* YPtGa4 (space group P21/m), neutral Ga vacancy (6-fold site), 24-atom cell: r2SCAN near-Fermi-level density of states (DOS, window half-width ≈ 0.4 eV) 0.289 states/eV per atom
* hexagonal Ti4C3S (space group P6_3/mmc): HSE06 near-Fermi-level density of states (DOS, window half-width ≈ 0.4 eV) 0.210 states/eV per atom, polycrystalline shear modulus in the Voigt-Reuss-Hill approximation 177.1 GPa, Young's modulus E in the Hill approximation 422.9 GPa, elastic tensor component C11 461.6 GPa, elastic tensor component C12 102.6 GPa, elastic tensor component C13 124.0 GPa
* orthorhombic ZrI2Cl (space group Ama2), substitutional Ta on the Zr site (Ta_Zr), 1-in-8 replacement: r2SCAN+SOC (remark: doubtful) near-Fermi-level density of states (DOS, window half-width ≈ 0.4 eV) 0.442 states/eV per atom
* orthorhombic WCrB (space group Pnma), neutral Cr antisite on the W site (Cr_W), calculated in a cell of 24 atoms: mBEEF near-Fermi-level density of states (DOS, window half-width ≈ 0.4 eV) 0.627 states/eV per atom
* cubic Ag3AsO4 (space group P-43n): PBEsol near-Fermi-level density of states (DOS, window half-width ≈ 0.4 eV) 0.322 states/eV per atom
* orthorhombic Ca3Zn (space group Pnma): OFR2 near-Fermi-level density of states (DOS, window half-width ≈ 0.4 eV) 1.022 states/eV per atom
* tetragonal MoNiAu2 (space group P4mm), substitutional Ag on the Au site (Ag_Au) (next to 8 Au and 4 Mo), 1-in-16 replacement: HSE12s (remark: doubtful: the cells may differ in a second way, such as a distortion that only some of them made, so their differences needn't come from the stated change) near-Fermi-level density of states (DOS, window half-width ≈ 0.4 eV) 0.451 states/eV per atom
* L12 TaIr3 (space group Pm-3m), W substituting for Ta, 1 in 8: r2SCAN near-Fermi-level density of states (DOS, window half-width ≈ 0.4 eV) 0.339 states/eV per atom
* hexagonal Ca2PtAl3 (space group P6_3/mmc): PBEsol near-Fermi-level density of states (DOS, window half-width ≈ 0.4 eV) 0.367 states/eV per atom
* In3AlN3As (space group P3m1), neutral As-on-In antisite (site 2 of 3), 32-atom cell: r2SCAN+SOC near-Fermi-level density of states (DOS, window half-width ≈ 0.4 eV) 0.077 states/eV per atom
* tetragonal K3ZnF6 (space group I4/m), substitutional Cs on the K site (Cs_K) (8-fold site), 1-in-9 replacement: HSEsol near-Fermi-level density of states (DOS, window half-width ≈ 0.4 eV) 0.424 states/eV per atom
* tetragonal NbW (space group P4/nmm), neutral Nb antisite on the W site (Nb_W), calculated in a cell of 32 atoms: r2SCAN near-Fermi-level density of states (DOS, window half-width ≈ 0.4 eV) 0.703 states/eV per atom